AuO$_{2}$F (C222$_{1}$, #20) by r²SCAN+rVV10 shifted to the HSE06 gap => static refractive index n(0) 2.62, high-frequency dielectric constant ε$_{∞}$ 6.89, refractive index n (λ = 589 nm) 3.36, long-wavelength Δn 0.742, birefringence (λ = 589 nm) 0.889, photon energy at which the direct absorption coefficient reaches 1 μm⁻¹ 2.26 eV